DFT results

Calculations on Zr6C5O (space group C2/m) with RPBE yield an adsorption energy of atomic hydrogen at the GGA-RPBE level of -0.15 eV.
With r²SCAN, we obtain for Ti12Tl5C8 (space group P-6m2) a total magnetic moment per atom of 0.00 μ_B/atom.
With r²SCAN+rVV10, we obtain for CsRbAu (space group R3m) (remark: the magnetic order is undecided) a total magnetic moment per atom of 0.13 μ_B/atom.
Calculations on GdAlO3 (space group Ia-3) with r²SCAN (remark: the magnetic order is undecided) yield a highest magnetic moment on any atom of 6.88 μB, a volume magnetization μ_0M of 0.68 T and an energetic preference for ferromagnetism over the lowest-lying alternative ordering of -3 meV per magnetic atom. In experiments on GdAlO3 (Pnma), the ordered moment is 6.1 μB (for Gd, below 0.83 of the Néel temperature, neutron diffraction).
With DD-RSH-CAM, as a correction to r²SCAN, we obtain for BaAlGeN3(100) surface (space group P2_1) a DD-RSH-CAM ionization energy (IE) of the lowest-energy facet of 4.08 eV and an EA (DD-RSH-CAM) of -0.56 eV.
Calculations on RbTiO2 (space group R-3m) with LDA yield a crystal density of 5.48 g cm⁻³, a ΔE vs. competing phases of 165 meV per atom and a Fermi-level density of states of 0.67 per eV per atom.
With a learned potential, on slabs that it relaxed and DFT didn't, we obtain for Zn9GeS10 (space group C222_1) a mean surface energy γ of the equilibrium morphology (slabs relaxed by ML force field, not by DFT) of 0.52 J m⁻², a fractional contribution of the dominant facet family to the Wulff surface area, using MLFF-relaxed rather than DFT-relaxed slabs of 40 %, an equilibrium morphology flatness from MLFF-optimised slabs without DFT re-optimisation of 1.61, an elongation of the equilibrium crystal shape from slabs relaxed with a machine-learned potential rather than DFT of 1.05 and a sphericity of the equilibrium crystal shape from slabs relaxed with a machine-learning potential rather than DFT of 0.85.
Calculations on GaAlO3 (space group Pnma) with r²SCAN+rVV10 yield a mean atomic volume of 9.9 Å³ per atom.
With the study of adsorption in HSE06 (starting from r²SCAN's structures), we obtain for the (101) surface of CuZn2GaS4 (space group I-42m) (slab: large) a CO adsorption energy (HSE06) of -0.63 eV.
Calculations on Fe3Rh2Ga (space group Immm) (double counting: fixed, kelvin: 600) with r²SCAN+DMFT at 600 K with a fixed double counting yield a minimum of the magnetic-ion character at the VBM and at the CBM (DMFT, 0 if gapless or if the gap is set by a wide band) of 0.00 %.
Calculations on the (0001) surface of Hf2Zr2Hg2CN2 (space group P-3m1) with r²SCAN yield a surface energy per unit area of 0.88 J m⁻².
Calculations on NiHfTi12O28(110) surface (space group C2/m) (on: anion) with r²SCAN+U yield a H adsorption energy at an anion site of -2.44 eV.
With HSE06, we obtain for Sr7W5O22 (space group P-1) a ΔE_f of -2.67 eV atom⁻¹.
Calculations on Mg5SnV12O36 (space group C2/m) with r²SCAN yield a mean atomic volume of 11.3 Å³ per atom.
With r²SCAN, we obtain for MgBe2(PO4)2 (space group C2/c) a shear elastic modulus of 44 GPa and a modulus of elasticity of 111 GPa.
Calculations on Cs3VMo2(SO4)6 (space group P-3) with PBE0 (remark: the magnetic order is undecided) yield a highest magnetic moment on any atom of 1.75 μB, a volume magnetization μ_0M of 0.16 T and an energetic preference for ferromagnetism over the lowest-lying alternative ordering of 0.0 meV per magnetic atom.
With r²SCAN, we obtain for TaVSi (space group P-62m) a total magnetic moment per atom of 0.42 μ_B/atom.
With HSE06, we obtain for CuInGaO4 (space group P21/m) a calculated minimum direct energy gap of 2.43 eV and a calculated SOC-corrected band gap of 2.42 eV.
Calculations on AgZn7Al7GeP8S8 (space group R3m) with r²SCANh yield a mean atomic volume of 20.2 Å³ per atom.
Calculations on Ti6V8O20(BO4)(PO4) (space group P1) with r²SCAN+U yield a crystal density of 3.92 g cm⁻³ and a ΔE vs. competing phases of 92 meV per atom.
Calculations on CuS (space group R-3m) (no spin) with r²SCAN yield a crystal density of 4.57 g cm⁻³, a cohesion energy of 3.51 eV atom⁻¹ and a Fermi-level density of states of 0.297 per eV per atom. As measured, CuS (P63/mmc) has a cohesive energy of 670.2 kJ/mol (298.15 K, atomisation enthalpy at 298 K). As measured, CuS (covellite, P63/mmc) has a density of 4.682 g/cm³ (298 K, X-ray density).
With HSE06 with spin-orbit coupling where it matters, over all directions, we obtain for Ag2CdO4 (space group I4_1/amd) an effective mass of electrons of 1.19 m0.
With r²SCAN+U, we obtain for BaV15F48 (space group P-1) a mean atomic volume of 12.9 Å³ per atom.
With HSEsol, we obtain for Cu3TaTe2Se2 (space group Cmm2) a calculated minimum direct energy gap of 2.48 eV, a crystal density of 6.73 g cm⁻³ and a ΔE vs. competing phases of 2 meV per atom.